First-principles data

Q: What does DFT (PBE) give for the (11-20) surface of Cu5Zn2 (space group R-3m) (6.6 Å film)?
A: The N(E) within ~0.2 eV of E_F is 0.388 states/eV per atom.